According to hybrid DFT (HSE06), Sc<sub>2</sub>RhZn(110) surface (Fm-3m, cubic) (11.5 Å film) has a theoretical electronic band gap of 0.00 eV.
At the HSE12s level, ordered AlAs<sub>0.4</sub>Sb<sub>0.6</sub>(010) surface (Cm, monoclinic) (6.3 Å film) shows an ionisation energy of 5.52 eV.
According to DFT-PBEsol, a Rh dopant on a Zr site (Rh<sub>Zr</sub>) (6-fold site) in hexagonal ZrO (1 in 18) has a substitutional energy of 5.10 eV.
At the GFN1-xTB (tight binding) level, a neutral Ge vacancy (V<sub>Ge</sub>) (site 5 of 12) in ordered Sn<sub>0.125</sub>Ge<sub>0.75</sub>Si<sub>0.125</sub> (Cm, monoclinic) (32-atom cell) shows a DOS within ~0.4 eV of E<sub>F</sub> of 0.280 states/eV per atom.
According to DFT-PBEsol, Fe<sub>8</sub>Ir (I4/mmm, tetragonal) has a DOS within ~0.2 eV of E<sub>F</sub> of 0.913 states/eV per atom, a spin polarization near the Fermi level of 30.11 %, a Hill shear modulus of 99.66 GPa, a Young's modulus (Voigt–Reuss–Hill average) of 258.7 GPa, a c<sub>11</sub> of 293.0 GPa and a c<sub>12</sub> of 172.7 GPa.
According to hybrid DFT (HSE06), NiPt(001) surface (I4<sub>1</sub>/amd, tetragonal) (5.7 Å film) has a magnetic moment of 0.77 Bohr magnetons per atom.
According to DFT (r2SCAN), a neutral Al vacancy (V<sub>Al</sub>) (site 1 of 3) in Ga<sub>5</sub>Al<sub>3</sub>P<sub>2</sub>As<sub>6</sub> (Pm, monoclinic) (32-atom cell) has a mean outward NN displacement Δr around the defect of -0.053 Å and a displacement d<sub>max</sub> of the most displaced host atom of 0.121 Å.
At the rMS-RPBEl level, Ti<sub>5</sub>CN<sub>4</sub> (I4/mmm, tetragonal) (remark: doubtful: it includes the strain energy of another functional's geometry) shows a ΔE<sub>f</sub> of -1.49 eV atom⁻¹.
According to PBEsol+DMFT, CoNiCu(100) surface (P4/nmm, tetragonal) (3.7 Å film) has a largest screened d-shell local moment in the paramagnetic phase of 1.388 μB, a largest instantaneous d-shell magnetic moment of 1.797 μB and a QP mass enhancement of 3.335.
At the DFT (LDA) level, As substituting for S in Mg4SSe3 (Pmn21) (1 in 8) shows a total magnetic moment per cell of 1 μB and a maximum local spin moment of 0.286 μB.
According to DFT (r2SCAN), neutral antisite Nb on the Li sublattice (Nb<sub>Li</sub>) (site 1 of 3) in Li<sub>5</sub>NbO<sub>5</sub> (C2/c, monoclinic) (44-atom cell) has a total magnetic moment per cell of 2 μB and a maximum local spin moment of 0.805 μB.
At the DFT (r2SCAN) level, Sc<sub>4</sub>N<sub>2</sub>Se<sub>3</sub>(010) surface (C2/m, monoclinic) (3.7 Å film) shows an ionisation energy of 6.26 eV.
According to PET-OMat-S (machine-learned potential), Ag<sub>3</sub>CuZn<sub>12</sub> (P4/mmm, tetragonal) has a Hill shear modulus of 12.61 GPa, a Young's modulus (Voigt–Reuss–Hill average) of 35.93 GPa, a c<sub>11</sub> of 86.11 GPa, a c<sub>12</sub> of 77.57 GPa, a c<sub>13</sub> of 74.54 GPa and a c<sub>33</sub> of 90.61 GPa.
At the DFT (r2SCAN) level, Mg<sub>4</sub>Au<sub>3</sub>Ga (P4/mmm, tetragonal) shows a ΔE<sub>f</sub> of -0.49 eV atom⁻¹.
According to r2SCAN+rVV10, Pb substituting for Nb in LiNbO2 (P63/mmc) (1 in 8) (remark: doubtful: the moment doesn't fit the electron count, so bands are partly filled on this k-mesh) has a total magnetic moment per cell of 0.875 μB and a maximum local spin moment of 0.104 μB.
At the DFT (r2SCAN) level, a Nb dopant on a Hf site (Nb<sub>Hf</sub>) (site 2 of 2) in ordered Hf<sub>0.75</sub>Zr<sub>0.25</sub>O<sub>2</sub> (I-42m, tetragonal) (1 in 12) shows an a-axis lattice constant of 5.067 Å, a unit cell dimension c of 10.41 Å, a doped-site bond distance d<sub>avg</sub>, averaged over the 4 nearest neighbours of 2.003 Å and a change in average atomic volume of -0.133 %.
According to SOGGA, a neutral Ga vacancy (V<sub>Ga</sub>) (site 4 of 5) in a sheet of InGa<sub>5</sub>TeSe<sub>5</sub> (36-atom cell) has a total magnetic moment per cell of 1 μB and a maximum local spin moment of 0.147 μB.
According to r2SCAN+SOC, ZrPt<sub>2</sub>Si<sub>2</sub>(100) surface (P4/nmm, tetragonal) (5.8 Å film) (remark: doubtful: it includes the strain energy of another functional's geometry) has a surface energy σ of 1.87 J/m2.
According to DFT-PBEsol, CmO<sub>2</sub> (Fm-3m, cubic) (remark: doubtful) has a DOS within ~0.2 eV of E<sub>F</sub> of 0.696 states/eV per atom, an average band velocity magnitude at E<sub>F</sub> of 1.939 10⁵ m/s and a spin polarization near the Fermi level of 100 %.
According to hybrid DFT (HSE06), La<sub>2</sub>PdZn(110) surface (P2<sub>1</sub>/m, monoclinic) (10.6 Å film) has an E<sub>vac</sub> − E<sub>F</sub> of 3.72 eV.
According to DFT (LDA), a Pb dopant on a P site (Pb<sub>P</sub>) in ZrP<sub>2</sub>S<sub>6</sub> (P4<sub>2</sub>/m, tetragonal) (1 in 8) has a total magnetic moment per cell of 1 μB and a maximum local spin moment of 0.340 μB.
At the DFT (r2SCAN) level, La<sub>3</sub>In<sub>4</sub>Ge (I4/mcm, tetragonal) shows a DOS within ~0.4 eV of E<sub>F</sub> of 0.614 states/eV per atom.
According to vdW-DF-cx, a neutral Si vacancy (site 1 of 8) in Sn3Ge3Si8 (P1) (42-atom cell) has a DOS within ~0.4 eV of E<sub>F</sub> of 0.157 states/eV per atom.
At the SevenNet-l3i5 (machine-learned potential) level, ordered ZnS0.25Se0.25Te0.5 (No. 38) shows a Debye temperature (elastic) of 227.3 K.